Calculated properties

DFT-r2SCAN predicts that Co₃W [P6̄m2] has a plasma frequency of 4.79 eV, a rms Fermi velocity of 3.36 ×10⁵ m/s, a resistivity times mean free path of 8.68 ×10⁻¹⁶ Ω m², a lowest plasma frequency of 1.92 eV, a highest plasma frequency of 5.71 eV and a resistivity times mean free path along best axis of 6.25 ×10⁻¹⁶ Ω m².

DFT-r2SCAN predicts that RuFe₃Nb₂ [P6₃/mmc] has a wavelength (dip in reflectance) of 430 nm and a reflectance (dip in reflectance) of 57 %.

DFT-r2SCAN gives PdMg₂ [I4/mcm] a bulk modulus of 67 GPa.

DFT-r2SCAN predicts that BaSeO3 [Pnma] has a gap slope with pressure of -18.1 meV/GPa, a calculated gap slope with log volume of 0.88 eV, a calculated least direct gap slope with log volume of 0.82 eV and a hydrostatic bulk modulus of 48.3 GPa.